Simulation summary

Task: estimate the scalar-relativistic Hartree-Fock result for the isolated neutral Br–Rh diatomic system (b = 0 trajectory on the lowest electronic state found, as a function of relative translational energy) (remark: not checked against measurements).
Answer: distance of closest approach (at 1000 eV) 0.644 Å and distance of closest approach (at 3000 eV) 0.4628 Å

Q: What does scalar-relativistic r2SCAN give for the isolated neutral Cr–Ni diatomic system (b = 0 trajectory on the lowest electronic state found, as a function of relative translational energy) (remark: not checked against measurements)?
A: The distance of closest approach (at 1 eV) is 1.650 Å, the distance of closest approach (at 3 eV) is 1.529 Å, the distance of closest approach (at 10 eV) is 1.342 Å, the distance of closest approach (at 30 eV) is 1.143 Å, the distance of closest approach (at 100 eV) is 0.914 Å and the distance of closest approach (at 300 eV) is 0.707 Å.

Q: What does scalar-relativistic ωB97M-V give for an isolated pair of neutral Sc and Te atoms (lowest electronic state found, head-on collision, by centre-of-mass energy) (remark: not checked against measurements)?
A: The distance of closest approach (at 1000 eV) is 0.609 Å and the distance of closest approach (at 3000 eV) is 0.4201 Å.

Q: What does scalar-relativistic ωB97M-V give for the isolated neutral Ne–Y diatomic system (b = 0 trajectory on the lowest electronic state found, as a function of relative translational energy) (remark: not checked against measurements)?
A: The distance of closest approach (at 1000 eV) is 0.4646 Å and the distance of closest approach (at 3000 eV) is 0.3032 Å.